Simulation summary

- low-density a-InGaZnO$_4$ model with ρ = 5.53 g·cm⁻³, Zn atom (bonded to 5 O; to 3 O without the defect; 2.60 Å from the defect) at interstitial H (charge +1; as a hydroxyl; nearest metals Ga at 2.3 Å, Zn at 2.6 Å, Zn at 2.9 Å, Zn at 3.6 Å and Zn at 3.6 Å): DFT-r2SCAN (remark: not checked against measurements; a learned potential made the glass; includes a lasting rearrangement of the glass; without the cell's charged background, about 0.2 eV higher per unit of positive charge; with the core hole its sign may differ) initial-state Zn 1s binding-energy shift (relative to its element's mean in the defect-free film) 0.00 eV, initial-state Zn 1s binding-energy shift (relative to the same atom without the defect) -0.07 eV